{"formula": "C54 TiSi2 (101) twin boundary with interstitial boron", "case": "1.24 solute atoms per nm², with a the shortest axis and c the longest", "xc": "r2SCAN meta-GGA", "remark": "not checked against measurements; the solute's site lies off the boundary plane", "minimum E_seg with respect to an equivalent bulk TiSi2 site (negative if bound) [eV]": 0.22}